DFT results

Within DFT (PBE), a (001)-oriented TiN surface (d$_{slab}$ = 18.9 Å) is found to have an electronic DOS in a window of about ±0.2 eV centered on the Fermi energy of 0.404 states/eV per atom.
Within DFT (PBE), a (100)-oriented orthorhombic TaVP$_2$ surface (Imm2) (d$_{slab}$ = 9.6 Å) is found to have an electronic DOS in a window of about ±0.2 eV centered on the Fermi energy of 0.661 states/eV per atom.
Zr2Ti2VN5 (Imm2) was studied in DFT (r2SCAN), where its electronic DOS in a window of about ±0.2 eV centered on the Fermi energy equals 0.418 states/eV per atom, its spin polarization P close to the Fermi level equals 11.17 % and its maximum spin magnetic moment on a single atom equals 1.399 μ_B.
Within WC, trigonal In$_2$NP (P3m1) is found to have an electronic DOS in a window of about ±0.2 eV centered on the Fermi energy of 0.130 states/eV per atom.
Within DFT (PBEsol), hcp Rh is found to have an electronic DOS in a window of about ±0.2 eV centered on the Fermi energy of 1.610 states/eV per atom and a ⟨v$_F$⟩ of 4.123 10⁵ m/s.
The (110) surface of NbW2CrP2 (P4mm) (6.8 Å film) was studied in DFT (r2SCAN) (remark: doubtful), where its electronic DOS in a window of about ±0.2 eV centered on the Fermi energy equals 0.528 states/eV per atom.
a (100)-oriented monoclinic RuCoSi$_2$ surface (P2$_1$) (d$_{slab}$ = 4.6 Å) was studied in DFT (PBEsol), where its electronic DOS in a window of about ±0.2 eV centered on the Fermi energy equals 0.951 states/eV per atom, its spin polarization P close to the Fermi level equals -8.01 % and its maximum spin magnetic moment on a single atom equals 0.092 μ_B.
The (110) surface of IrCuAl2 (P4/mmm) (8.4 Å film) was studied in WC, where its electronic DOS in a window of about ±0.2 eV centered on the Fermi energy equals 0.424 states/eV per atom.